compound & case & theory & remark & result \\
\hline
P63/mmc InGaO3(0001) on Pn-3m Cu2O(111) & - & r²SCAN+rVV10 with HSE06 band edges & - & Ev(film) - Ev(substrate) -2.36 eV; Ec(film) - Ec(substrate) -1.02 eV \\
vanadium phosphide in contact with Ga2AsSb(001) & - & DFT-r2SCAN & - & interface energy 1.68 J/m^2 \\
R-3m Pt2Te3(0001) covered by P6/mmm yttrium disilicide (11-20) & - & r²SCAN+rVV10 & - & W_sep 0.76 J/m^2; shortest nearest-neighbour distance across the interface 3.07 angstrom; work function difference (film minus the substrate) -0.89 eV \\
Pd(111) on Si3N4(10−10) (α-silicon nitride structure) & - & r²SCAN+rVV10 & - & interface spacing 1.89 angstrom \\
P4/nmm lanthanum oxychloride (001) covered by Ibam Na3AgO2(110) & - & r²SCAN+rVV10 & - & W_sep 0.41 J/m^2; shortest nearest-neighbour distance across the interface 2.34 angstrom; interface dipole potential -1.73 eV \\
film of F-43m gallium arsenide (110) on Pnma lanthanum gallate (100) & - & r²SCAN+rVV10 with HSE06 band edges & - & Ev(film) - Ev(substrate) 3.96 eV; Ec(film) - Ec(substrate) -0.24 eV \\
a-Hf0.9Y0.1O1.95/4H-SiC & - & dielectric-dependent PBE0 & a learned potential made the glass & calculated Eg,ins 6.170 eV \\
film of Pnma germanium monosulfide (001) on Pc Ag2ZnSiO4(010) & - & r²SCAN+rVV10 with HSE06 band edges & - & Ev(film) - Ev(substrate) 1.36 eV; Ec(film) - Ec(substrate) 0.87 eV \\
AlAs0.5625Sb0.4375/Al0.375Ga0.625As0.5Sb0.5 on InP(001) & - & HSE06+SOC & - & Ec(second layer) - Ec(first layer) -0.017 eV; Ev(first layer) - Ev(second layer) -0.333 eV; calculated Eg(first layer) 1.553 eV; calculated Eg(second layer) 1.203 eV \\
junction between Ga0.5625In0.4375As and MgSe0.375S0.625, strained to InP (110) & - & HSE06+SOC & this method failed a lab check: barrier for electrons & Ec(second layer) - Ec(first layer) 1.026 eV \\
Au/GaAs junction, Au(001) on GaAs(001), with Si_Ga at the interface & 1.56×10¹⁴ per cm² & DFT-HSE06 & a lone dopant may differ; an idealized interface; the same calculation in r2SCAN failed its lab check on Si and Ge & energy difference ΔE (Ga site in the bulk-like region of GaAs minus main interfacial site) 1.12 eV; energy relative to the main interface site (Ga site, third atomic layer of GaAs) 0.28 eV; ΔE vs. main interface site (Ga site, GaAs atomic layer 1) 0.00 eV \\
Fd-3m carbon(100) covered by P4/nmm calcium hydride iodide (001) & - & r²SCAN+rVV10 & - & shortest nearest-neighbour distance across the interface 3.30 angstrom \\
film of Ia-3 lutetium oxide (100) on Fm-3m strontium oxide (100) & - & r²SCAN+rVV10 with HSE06 band edges & - & Ev(film) - Ev(substrate) -0.99 eV; Ec(film) - Ec(substrate) -0.05 eV \\
LaCu2 in contact with AlGaSb2(001) & - & DFT-r2SCAN & - & interface energy -0.93 J/m^2 \\
I41/amd tin(100)/F-43m DyNiSb(110) Schottky contact & - & r²SCAN+rVV10 with HSE06 band edges & this method failed a lab check: a barrier's change between two metals on one substrate; 4f levels left out & barrier height ΦBn 0.32 eV; barrier height ΦBp 0.11 eV \\
FeCo2Al in contact with 3C-SiC(110) & - & r²SCAN with HSE06 band edges & this method failed its lab check & barrier height ΦBn 0.76 eV; barrier height ΦBp 1.47 eV \\
a-Ti0.6Ga0.4O1.31N0.33/gallium nitride & - & r²SCAN with hybrid band edges & a learned potential made the glass; this method failed a lab check: barrier for electrons & electron barrier height 0.744 eV \\
crystalline PtRu/a-ZrO2 interface, with 7 interfacial O atoms per nm² & - & DFT-r2SCAN & a learned potential made the glass & vacuum work function of the electrode cleaved from the insulator 6.481 eV; unrelaxed interfacial separation energy per unit area 1.833 J/m^2 \\
iron monoantimonide/a-HfSiO4 interface & - & DFT-r2SCAN & a learned potential made the glass & vacuum work function of the electrode cleaved from the insulator 4.430 eV; unrelaxed interfacial separation energy per unit area 0.169 J/m^2 \\
Fd-3m lutetium stannate (110) covered by Fm-3m lanthanum dihydride (110) & - & r²SCAN+rVV10 & this method failed a lab check: work of separation & W_sep 2.20 J/m^2 \\
Fm-3m ceria(111) covered by P63/mmc Zr2InN(0001) & - & r²SCAN+rVV10 & this method failed a lab check: work of separation & W_sep 3.24 J/m^2 \\
LaNi3 in contact with InGaAs2(110) & - & DFT-r2SCAN & - & interface energy -1.59 J/m^2 \\
I-42d AgAlS2(110) on Fd-3m Si(110), fit 2 & - & DFT-HSE06 & this method missed its lab check & Ev(film) - Ev(substrate) -1.62 eV; Ec(film) - Ec(substrate) 0.44 eV \\
C54-TiSi2(010)/Si(001) interface with Se substituted for Si & 1.35×10¹⁴ per cm² & DFT-r2SCAN & an idealized interface; this method failed its lab check & electron injection barrier at the contact 0.24 eV; hole Schottky barrier height 0.54 eV \\